[HSE06] Nb4AsP3 (space group Pmm2, no. 25), Ti substitutional on Nb (Ti_{Nb}) (site 1 of 6), 1 out of 16: calculated ε(lowest unoccupied) − ε(highest occupied) = 0.000 eV
[N12-SX] Ga2In3Sc3N8 (space group P2/m, no. 10), neutral Sc-site vacancy (V_{Sc}) (site 2 of 2), 32 atoms/cell: calculated ε(lowest unoccupied) − ε(highest occupied) = 0.000 eV, total magnetic moment per cell = 3 μB, maximum site-projected spin moment = 0.270 μB
[HISS] Rh3ScC (space group Pm-3m, no. 221), neutral Rh antisite on the Sc site (Rh_{Sc}), 35 atoms/cell (remark: doubtful: the moment doesn't fit the electron count, so bands are partly filled on this k-mesh): calculated ε(lowest unoccupied) − ε(highest occupied) = 0.000 eV, total magnetic moment per cell = 2.75 μB, maximum site-projected spin moment = 1.740 μB
[mBJ] InAlB2P4 (space group Pmm2), Mg substituting for In, 1 in 4: calculated ε(lowest unoccupied) − ε(highest occupied) = 0.000 eV